{"compound": "KVSe2 (potassium vanadium selenide)", "space_group": "C2/c", "system": "(0 0 1) facet, 10.4 Å film", "method": "GGA-PBEsol", "surface energy per unit area [J/m^2]": 0.8}
{"compound": "W2MoSi6 (tungsten molybdenum silicide)", "space_group": "Fmmm", "system": "gallium incorporated on the silicon sublattice (next to 1 Mo, 5 Si and 4 W), 1 in 18", "method": "GGA-PBEsol", "remark": "doubtful", "substitution energy E_sub [eV]": 0.7}
{"compound": "Sn4Se5S3", "space_group": "Cm", "system": "ultrathin sheet, 2 layers", "method": "HSE06@PBE", "remark": "doubtful", "VBM depth below vacuum [eV]": 6.6}
{"compound": "rock-salt indium nitride", "system": "(1 1 0) facet, 4.9 Å film", "method": "GGA-PBEsol", "mean nearest-neighbour (NN) spacing [Å]": 2.272, "slab thickness between the outermost nuclei [Å]": 3.237, "minimum interatomic distance [Å]": 2.237}
{"compound": "Ti2S3Se", "space_group": "Cm", "method": "PBE+rVV10L", "calculated energy band gap [eV]": 0.0}
{"compound": "caesium oxide (Cs2O)", "space_group": "R-3m", "system": "(11-20) facet, 10.7 Å film", "method": "GGA-PBE", "EA [eV]": 1.6, "observed": "Cs2O (R-3m): electron affinity 0.6 eV"}
{"compound": "ThNi", "space_group": "Pnma", "system": "Mn substituting for Ni (site 2 of 2), 1 in 16", "method": "r2SCAN+rVV10", "remark": "doubtful: it includes the strain energy of another functional's geometry", "substitution energy E_sub [eV]": 1.5}
{"compound": "MnP-type nickel germanide", "method": "rSCAN", "DOS within ~0.2 eV of E_F [states/eV per atom]": 0.271}
{"compound": "Ni11Ge2Te4", "space_group": "P4mm", "method": "LDA", "DOS within ~0.4 eV of E_F [states/eV per atom]": 0.667}
{"compound": "gallium antimonide (GaSb)", "system": "silicon incorporated on the gallium sublattice, 25% Si", "method": "RPBE", "calculated energy gap between occupied and unoccupied states [eV]": 0.000}
{"compound": "ε-Fe2N-type ditungsten carbide", "method": "GGA-PBEsol", "DOS within ~0.4 eV of E_F [states/eV per atom]": 0.547}
{"compound": "K2HCl", "space_group": "R-3m", "system": "(11-20) facet, 4.3 Å film", "method": "r²SCAN", "VBM depth below vacuum [eV]": 4.3}